DFT results

Within PBEsol, quasi-harmonic to first order, skutterudite LaOs<sub>4</sub>Sb<sub>12</sub> is found to have an average linear thermal expansion coefficient from 300 to 1000 K calculated with PBEsol of 8.5 ppm/°C, a direction-averaged linear CTE at 300 K from PBEsol of 8.2 ppm/°C, a mode-averaged Grüneisen parameter at 300 K calculated with the PBEsol functional of 1.61 and a PBEsol thermal pressure coefficient at 300 K of 2.72 MPa/K.